DFT results

Compound, Symmetry, System, Method, Result
tungsten germanide (W₅Ge₃), P6₃/mcm, -, DFT-PBEsol, volume 15.1 Å³/atom
Pt2NiCd, C2/m, -0.5% biaxial strain in the (010) plane, LDA (VWN), density of states within about 0.2 eV of the Fermi level 0.944 states/eV per atom; mean Fermi velocity 3.426 10⁵ m/s
GaAlSb2, Cm, +0.8% uniaxial strain along [001], DFT-PBE, electron effective mass 0.09 m_e
Hf3TiSe8, -, "sheet, +1% uniaxial strain in its plane, at right angles to a shortest lattice vector", DFT-HSE06, theoretical band gap 0.96 eV
Ba₄SbNbS₈, C2/m, uniaxially strained by -1.2% along [010], DFT-PBE, lattice constant a 16.64 Å; lattice constant b 4.903 Å; lattice constant c 10.06 Å; density 4.333 g/cm³; mean transverse strain 0.253 %
Ga3SbBi2, P3m1, -, PET-OMAD-S (machine-learned potential), formation energy 0.00 eV/atom
Li8Se3O, Pm-3m, -, DFT-r2SCAN, volume 15.1 Å³/atom
niobium(II) sulfide (NbS), F4̄3m, -, DFT-r2SCAN, density 5.045 g/cm³; mean distance to the nearest neighbour 2.373 Å; lattice constant a 5.480 Å; shortest distance from Nb to another atom 2.373 Å